Computed values

TS for the homogeneous vapor-phase exchange of ligands that converts CrO₂Cl₂ and SiH₂I₂ into CrO₂ClI and SiH₂ClI, singlet reaction channel
functional: ωB97X-D3(BJ)
length of the developing silicon–chlorine bond: 2.27 Å
BO_Mayer(Si–Cl) of the forming bond: 0.72

the product complex of the gas-phase ligand exchange RhCl3 + SiH(CH3)3 → RhHCl2 + SiCl(CH3)3, singlet
functional: ωB97X-D3(BJ)
r_Si–Cl (bond formed during the reaction): 2.15 Å
Mayer bond index of the Si-Cl bond that the reaction creates: 0.81

TS of the protolysis SiHCl₃(g) + PH₃(g) → PH₂SiHCl₂(g) + HCl(g), singlet reaction channel
functional: ωB97X-D3(BJ)
breaking silicon–chlorine bond distance: 2.94 Å
Si–Cl Mayer BO (bond being broken): 0.25
breaking hydrogen–phosphorus bond distance: 1.51 Å
H–P Mayer BO (bond being broken): 0.69
length of the developing silicon–phosphorus bond: 2.25 Å
BO_Mayer(Si–P) of the forming bond: 0.91